Computed values

Task: estimate the HSE06 result for a Si vacancy near the SiO2 interface with fully relaxed (001)-oriented Si0.75Ge0.25 (1.2 Å into the Si0.75Ge0.25 from interface 1, at a site bonded to 1 Ge + 1 O + 2 Si) (remark: one site in one model; shallow levels aren't counted; includes a wider rearrangement of the stack; the carrier is trapped on other atoms nearby; its rebonding leaves an atom further out short of a bond).
Answer: stable charge with the Fermi level at the VBM of Si0.75Ge0.25 1 e and stable charge with the Fermi level at the CBM of Si0.75Ge0.25 -2 e